formula  system  theory  remark  added lattice thermal resistivity Δ(1/κL) at 300 K [m K/kW]
beta-Si3N4  Fe interstitial (Fe(i)), neutral, 2 unpaired electrons, 1e20 defects/cm³, averaged over directions  PBEsol (partly with r2SCAN force constants) + T-matrix and Boltzmann transport  the same calculation in r2SCAN missed its lab check; leaves out scattering by the defect's spin or reorientation; may not be converged in the phonon mesh; this method makes the pure crystal's conductivity far too high; rough, as an atom is too loosely held to be harmonic  4.3